Calculated properties

## SiF3* dissociation to SiF2* + F* at the (100) surface of iridium
optB88-vdW//rev-vdW-DF2 results
remark: not checked against measurements
reaction energy for separately adsorbed reactants and products: 0.80 eV

## elementary step SiH3CH3(ads) → SiH2CH3(ads) + H(ads) on CsCl-structured RuSi(110) terminated by both Ru and Si, at CH3 precoverage of 8.2 nm⁻², supercell area of 0.97 nm²
r2SCAN+rVV10//rev-vdW-DF2 results
remark: not checked against measurements; the surface itself rearranges; the layer rearranges into a higher form than its reference, and a lower one may exist
reaction energy for separately adsorbed reactants and products: -0.48 eV

## AlF2* → AlF* + F* on Al/Ru-terminated RuAl(110)
r2SCAN+rVV10//rev-vdW-DF2 results
remark: this method puts whole depositions too far uphill; the slab's lower magnetic state isn't used
reaction energy for separately adsorbed reactants and products: 0.44 eV

## β-Si3N4(0001) with 6.0 NH2 and 6.0 NH per nm², etch step (*N)SiF3 + COF2(g) → *N(COF) + SiF4(g) (COF2 breaking the last Si-N back bond; once the site has reacted with 2 HF; the site also has a dative bond), 1.50 nm² cell
r2SCAN+rVV10 results
remark: not checked against measurements; other bonds change too; the by-product is still bonded; the reference surface relaxed to a lower form
reaction energy from separated reactants to adsorbed products: -1.23 eV
desorption energy E_des of the volatile product: 0.14 eV

## elementary step Al(CH3)3* → Al(CH3)2* + CH3* on Al3Sc(111) (Al/Sc termination) precovered with 5.2 I per nm², supercell area of 1.16 nm²
RPBE//rev-vdW-DF2 results
remark: this method puts whole depositions too far uphill; the layer rearranges into a higher form than its reference, and a lower one may exist
reaction energy for separately adsorbed reactants and products: 0.22 eV

## reaction Al(C2H5)(MeCp)* → Al(MeCp)* + C2H5* on Al-terminated D023-ZrAl3(110)
r2SCAN+rVV10//rev-vdW-DF2 results
remark: this method puts whole depositions too far uphill
reaction energy for separately adsorbed reactants and products: -0.15 eV

## reaction MoCl4* + SiCl3* → MoCl3* + SiCl4* on Mo/Si-terminated tetragonal MoSi2(110)
optB88-vdW//rev-vdW-DF2 results
remark: this method puts whole depositions too far uphill
reaction energy for separately adsorbed reactants and products: 0.78 eV

## HCO* → CH* + O* on Hf/N-terminated HfN(100)
RPBE//rev-vdW-DF2 results
remark: not checked against measurements
reaction energy for separately adsorbed reactants and products: -0.04 eV

## acac dissociation from adsorbed Al(acac)(CH3)2 to Al(CH3)2* + acac* on Co(0001), acac: acetylacetonate
r2SCAN+rVV10//rev-vdW-DF2 results
remark: this method puts whole depositions too far uphill
reaction energy for separately adsorbed reactants and products: 0.58 eV

## Ge(001)-(2×1) with no spectator adsorbates around the reaction site, reaction GeCl3* → GeCl2* + Cl* (decomposition of an adsorbed fragment; the group's Cl moves to a surface Ge atom that is two bonds from its site, and its Ge atom bonds to a surface Ge atom that is bonded to its site) at neighbouring atoms of two dimers in one row (Ge-GeCl3 and Ge-Cl), 2.56 nm² supercell
RPBE//r2SCAN+rVV10 results
remark: not checked against measurements; other bonds change too; the surface rearranged as it relaxed
energy of the products relative to the reactants: 0.27 eV

## C2H6* → C2H5* + H* on the Si-terminated Mo5Si3(110) surface
rev-vdW-DF2 results
remark: not checked against measurements
reaction energy for separately adsorbed reactants and products: -0.28 eV

## H-passivated Si(001)-(2×1), reaction Si(SiH3)4(g) + H* → Si(SiH3)3* + SiH4(g) (exchange with a surface group; the two bonds swap partners) at a surface Ge atom next to Ge, 2.36 nm² supercell
ωB97M-V//r2SCAN+rVV10 results
remark: not checked against measurements
E(separated products) − E(separated reactants): -0.87 eV

## clean (111) surface of Cu2O, etch step COF2(g) → COF (on 1 Cu and 1 O) + F (on 2 Cu), with the surface's Cu-Cu formed, and Cu-Cu, Cu-Cu, Cu-O and Cu-O parted (COF2 breaking its C-F bond), 1.24 nm² supercell
rev-vdW-DF2//r2SCAN+rVV10 results
remark: not checked against measurements; the reference surface relaxed to a lower form; the surface is metastable, as it has a lower form
reaction energy from the separated reactants to the product: -1.60 eV

## reaction SiOCH3* → CH3O* + Si* on Si-terminated ZrSi2(021) (axes c < a < b)
optB88-vdW//rev-vdW-DF2 results
remark: not checked against measurements
reaction energy for separately adsorbed reactants and products: -0.47 eV

## SiCl2I* → SiCl2* + I* on Si/Ti-terminated Ti5Si3(0001)
r2SCAN+rVV10//rev-vdW-DF2 results
remark: not checked against measurements; run without spin, with rev-vdW-DF2's change with spin added; the program warned about an electronic state
reaction energy for separately adsorbed reactants and products: -1.51 eV

## Ru(10-10) with 6.5 Cl per nm² on its terrace, etch step *RuOCl + *Cl → RuOCl2(g) (the Ru is an adatom, and takes Cl from the terrace), 0.92 nm² cell
r2SCAN+rVV10 results
remark: not checked against measurements; r2SCAN+rVV10's magnetism here may be an artefact; the open-shell product is less sure
ΔE_rxn (to separated products): 5.67 eV
ΔE_des of the gaseous product: 5.29 eV
ΔE_des of the volatile product from its most stable adsorbed configuration located: 5.36 eV

## the reaction Ni(iPr-dad)2* → Ni(CH3CH(CH2)NCHCHNCH(CH3)CH3)(iPr-dad)* + H* on Al-terminated NiAl(100), iPr-dad: 1,4-diisopropyl-1,4-diazabutadiene
rev-vdW-DF2 results
remark: this method puts whole depositions too far uphill
reaction energy for separately adsorbed reactants and products: -4.15 eV

## the reaction SiHCl3* → SiHCl2* + Cl* on Si-terminated MnP-type RhSi(011) (axes b < a < c) precovered with 20.2 Rh per nm², 1.58 nm² cell
optB88-vdW//rev-vdW-DF2 results
remark: not checked against measurements; an adsorbed state may be short-lived; it may split as it lands
reaction energy for separately adsorbed reactants and products: -2.51 eV

## Si(111) with a monolayer of F (one on each outermost Si atom), etch step (*Si)2SiF2 + Br2(g) → (*Si)SiBrF2 + *SiBr (Br2 breaking the Si-Si back bond; once the site has reacted with 1 F2), cell area 1.15 nm²
r2SCAN+rVV10 results
remark: not checked against measurements; an adsorbed atom starts beneath the surface; other bonds change too
reaction energy from separated reactants to product: -1.20 eV
energy of reaction from isolated reactants to product at the most favorable site sampled: -1.33 eV

## glassy ZnSnO3, reaction Sn-O + H2O → Sn-OH + H-O of one molecule with one Sn-O bond, one representative scissile bond (2.03 Å), attacked Sn centre bound to 6 O, leaving-group O bound to 1 Zn and 2 Sn at 106° and 128° to the scissile bond
r2SCAN on r2SCAN+rVV10 geometries results
remark: the same calculation in r2SCAN+rVV10 missed its lab check on reaction energies; a learned potential made the glass; other bonds change too; the search is unsure in glasses with a metal; the molecule falls apart with no barrier; the attacked bond doesn't fully break
reaction energy ΔE referenced to the isolated molecule and the bare glass, negative if favorable: 0.89 eV

## the reaction CH3CH2I* → CH3CHI* + H* on Mo(110) precovered with 3.6 PF3 per nm², 1.12 nm² cell
optB88-vdW//rev-vdW-DF2 results
remark: not checked against measurements
reaction energy for separately adsorbed reactants and products: 1.78 eV

## the reaction Pt(CH3)F5* → PtF5* + CH3* on Pt(111)
RPBE//rev-vdW-DF2 results
remark: this method puts whole depositions too far uphill
reaction energy for separately adsorbed reactants and products: 0.43 eV

## hydroxylated m-HfO2(-111) surface with 2.3 nm⁻² terminal OH, 2.3 nm⁻² bridging OH and 2.3 nm⁻² H2O, reaction O-H* + AlCl3 → O-AlCl2* + HCl (first ligand exchange), cell area 1.31 nm²
rev-vdW-DF2//r2SCAN+rVV10 results
remark: not checked against measurements; other bonds change too
net energy change from isolated reactants to isolated products: -1.78 eV
reaction energy from isolated reactants to adsorbed products (before desorption): -2.41 eV
volatile by-product desorption energy: 0.63 eV

## CF2C(O)CHC(CF)O* → CC(O)CHC(CF2)O* + F* step on a η2-CuAl(001) slab with Al/Cu termination, Miller indices referred to axes b < c < a
r2SCAN+rVV10//rev-vdW-DF2 results
remark: not checked against measurements
reaction energy for separately adsorbed reactants and products: -2.61 eV

## surface reaction SiH4_ad → SiH3_ad + H_ad on Si-terminated NiSi2(111) in the presence of 7.8 coadsorbed Cl per nm², supercell area of 1.15 nm²
RPBE//rev-vdW-DF2 results
remark: not checked against measurements; the surface itself rearranges; the layer rearranges into a higher form than its reference, and a lower one may exist
reaction energy for separately adsorbed reactants and products: 1.97 eV

## glassy InGaZnO4, reaction In-O + HCl → In-Cl + H-O of one molecule with one In-O bond, avg. over 3 typical bond sites
PBE0-D3(BJ) on r2SCAN+rVV10 geometries results
remark: the same calculation in r2SCAN+rVV10 missed its lab check on reaction energies; a learned potential made the glass; the search is unsure in glasses with a metal; at some sites the attacked bond doesn't fully break
reaction energy ΔE referenced to the isolated molecule and the bare glass, negative if favorable: 0.88 eV

## reaction Ti(CH3CH(CH3)O)* → Ti(CH3C(CH3)O)* + H* on Si/Ti-terminated C54-TiSi2(131) (axes a < b < c)
r2SCAN+rVV10//rev-vdW-DF2 results
remark: this method puts whole depositions too far uphill
reaction energy for separately adsorbed reactants and products: 0.37 eV

## hydrogenated amorphous silicon carbonitride (SiCN:H) with 21% H (modelled as Si46N32C26H28), reaction Si-C + H2 → Si-H + H-C of one molecule with one Si-C bond, lowest found in a search over such bonds
r2SCAN+rVV10 results
remark: this method missed its lab check on reaction energies; the glass is a bond-switching model; this glass's gap and easiest reactions may be those of defects
reaction energy ΔE referenced to the isolated molecule and the bare glass, negative if favorable: -1.49 eV

## the reaction SiH2Cl2* → SiH2Cl* + Cl* on Si-terminated Mo3Si(110) precovered with 8.9 Si per nm², 1.35 nm² cell
optB88-vdW//rev-vdW-DF2 results
remark: not checked against measurements
reaction energy for separately adsorbed reactants and products: -0.71 eV

## elementary step SiCl2I* → SiCl2* + I* on the Si-terminated (210) surface of HfSi (cell with b < c < a)
rev-vdW-DF2 results
remark: not checked against measurements
reaction energy for separately adsorbed reactants and products: -0.22 eV

## the reaction AlClI2* → AlI2* + Cl* on Al/Cu-terminated θ-CuAl2(101)
optB88-vdW//rev-vdW-DF2 results
remark: this method puts whole depositions too far uphill
reaction energy for separately adsorbed reactants and products: 0.11 eV

## HCOOH* dissociation to CHOH* + O* at the (100) surface of rhodium
optB88-vdW//rev-vdW-DF2 results
remark: not checked against measurements
reaction energy for separately adsorbed reactants and products: 0.04 eV